Calculated properties

crystal	system	theory	remark	log10 uptake-rate ratio, Cu(111) vs. H-terminated SiC, at 150 °C
bare Cu(111) versus 4H-SiC(0001), with one H on each top Si atom	initial uptake of tetrakis(tert-butoxo)hafnium with no inhibitor, precursor at 10 Pa	transition-state theory on rev-vdW-DF2//r2SCAN+rVV10 (no better than guessing on published processes)	this method missed its lab check on sticking probabilities; first steps on ideal surfaces, not a film's selectivity; this approach missed its lab check on selectivity; uptake on H-terminated SiC is rough	25.0